Simulation summary

O-decorated Σ19 (116)/[1-10] STGB in BCC Mo, interstitial solute, areal density 3.27 nm⁻² by r²SCAN + Landauer transport (remark: this method missed its lab check on pure metals' clean boundaries; may not be converged) -> added area-specific resistance vs. the undoped boundary 0.181 fΩ m², resistance–area product (RA) 1.03 fΩ m², average reflection probability R 56.1 %, conductance per area from the Landauer formula 0.5441 ×10¹⁵ S/m²
bare monoclinic HfO2(-111), Cl atom (bonded to 2 Hf of the surface) of the adsorbed product of the step MoO2Cl2 → MoO2Cl* + Cl*, coverage 0.76 per nm² by PBEsol ΔSCF on r²SCAN+rVV10 geometries (remark: its lab check passed, but had no case like this; the product may have lower forms) -> chlorine 2p3/2 ionisation energy referred to the adsorbate-free surface's vacuum level after calibration against a single measured line 203.52 eV